PbBe4SSe4 (I-4m2, tetragonal) by r²SCAN => formation enthalpy -0.79 eV/atom
Nb3C2 (R3m, rhombohedral) by optB88-vdW (remark: doubtful: it includes the strain energy of another functional's geometry) => formation enthalpy -0.54 eV/atom
CaMgIn (I4/mmm, tetragonal) by PET-OMat-S (machine-learned potential) => formation enthalpy -0.30 eV/atom
ordered SrGa1.5Al0.5 (P-6m2, hexagonal) by GGA-PBEsol => formation enthalpy -0.45 eV/atom
Ti6N (P-31m, trigonal) by HSE => formation enthalpy -0.62 eV/atom
Hf2Nb7 (C2/m) by PET-OMat-S (machine-learned potential) => formation enthalpy 0.04 eV/atom
Mg2La3In (P4/mmm, tetragonal) by SevenNet-0 (machine-learned potential) => formation enthalpy -0.27 eV/atom
Ni3CuSn2 (P6/mmm) by rSCAN (remark: doubtful: it includes the strain energy of another functional's geometry) => formation enthalpy 0.02 eV/atom
MgAu2Al (P4/mmm) by HSE => formation enthalpy -0.47 eV/atom
CoIn2 (I4/mcm, tetragonal) by N12 => formation enthalpy -0.09 eV/atom
AgSnSeF (P4/nmm) by GGA-PBEsol => formation enthalpy -0.94 eV/atom
MgPtPd2 (P4/mmm, tetragonal) by vdW-DF-cx => formation enthalpy -0.49 eV/atom